Computed values

Q: What does r²SCAN+rVV10 give for a top Al atom (originally bonded to 3 O and 3 F) carrying 3 OCH3 (the surface has 3 F fewer) on fluorinated α-Al2O3(0001), with 15.3 F per nm² (1.37 nm² cell) (remark: a state may be metastable)?
A: The Bader net atomic charge (NAC) of Al is 2.60 e, the overall QTAIM (Bader) charge of the ligands is -2.54 e, the distance the Al atom is displaced outwards is 0.11 Å, the minimum Al-surface bond length is 1.97 Å and the number of bonds anchoring the aluminum atom to the surface that remain is 3.

Q: What does r²SCAN+rVV10 give for a top Al atom (originally bonded to 5 F) carrying 2 CH3 (the surface has 2 F fewer) on α-AlF3(01-12) at its fivefold site (1.92 nm² cell)?
A: The Bader net atomic charge (NAC) of Al is 2.54 e, the overall QTAIM (Bader) charge of the ligands is -1.46 e, the distance the Al atom is displaced outwards is 1.19 Å, the minimum Al-surface bond length is 1.75 Å and the number of bonds anchoring the aluminum atom to the surface that remain is 3.